DFT results

Compound & Symmetry & System & Method & Formation energy per atom [eV/atom] & lab value \\
\hline
ThMo2N5 & Pmmn, orthorhombic & - & DFT-r2SCAN & -0.92 & - \\
Rb4NaGeO3(NH)(NH2) & C2/c, monoclinic & - & DFT-r2SCAN & -1.05 & - \\
Cu2WO6 & P21, monoclinic & - & DFT-r2SCAN & -1.32 & - \\
NaCa2Nb4S14 & P-1, triclinic & no spin & DFT-r2SCAN & -1.18 & - \\
InGaSe & P3m1 & - & r2SCAN+rVV10 & -0.31 & - \\
TaFe2Rh & P4/nmm, tetragonal & - & DFT-r2SCAN & -0.22 & - \\
FeIn2Te4 & Cm, monoclinic & - & r2SCAN+rVV10 & -0.27 & - \\
EuTiCr3As5 & R-3m, rhombohedral & - & DFT-r2SCAN & -0.73 & - \\
Ba3La2Sb4 & P41 & - & DFT-r2SCAN & -1.39 & - \\
CsAg2Fe3F12 & P1, triclinic & - & DFT-r2SCAN & -2.35 & - \\
AgBi2SbO6 & P21/c, monoclinic & - & r2SCAN+rVV10 & -1.27 & - \\
LiNiN & P-6m2 & - & DFT-PBEsol & -0.06 & - \\
Cu8Mg3O16 & P-4, tetragonal & - & DFT-r2SCAN & -0.98 & - \\
MnAuF3 & P4mm & - & r2SCAN+U & -2.17 & - \\
W3BC2 & P-6m2, hexagonal & - & DFT-r2SCAN & -0.06 & - \\
PrPtSi & P-6m2, hexagonal & no spin & DFT-r2SCAN & -1.19 & - \\
lanthanum metal & P42/mnm, tetragonal & no spin & DFT-r2SCAN & 0.02 & - \\
Mg2ScCr3O6(CO3)2 & P1, triclinic & - & DFT-r2SCAN & -2.43 & - \\
Ga2GeSb & Cm & - & r2SCAN+rVV10 & -0.07 & - \\
PtSi2P4 & P-3m1, trigonal & - & r2SCAN+rVV10 & -0.29 & - \\
HBO2 & Pna21 & - & r2SCAN+rVV10 & -1.99 & HBO2 (phase not stated): formation enthalpy = -789 kJ/mol, or -2.04 eV/atom (298 K) \\
Fe5N & Pbam, orthorhombic & - & DFT-r2SCAN & -0.06 & - \\
LaHfSbO6 & C2, monoclinic & - & r2SCAN+rVV10 & -3.00 & - \\
Ni2TeS2 & P-3, trigonal & - & r2SCAN+rVV10 & -0.38 & - \\
Hf2N2S & P-3m1, trigonal & - & DFT-HSE06 & -1.86 & - \\
TaCo3B2 & P63/mmc, hexagonal & - & DFT-r2SCAN & -0.38 & - \\
NiGaO3 & P-1, triclinic & - & r2SCAN+U & -1.53 & - \\
Hf6CrMn3Ga2N2 & Imma & - & DFT-r2SCAN & -0.81 & - \\
Sr2Nb2O5 & P4/mmm & - & DFT-r2SCAN & -2.75 & - \\
titanium nickel stannide & P63mc, hexagonal & - & DFT-r2SCAN & -0.51 & - \\
ZrCuIn & F-43m & - & DFT-r2SCAN & -0.33 & - \\
Ca3SnO4 & P21/m & - & DFT-r2SCAN & -2.73 & - \\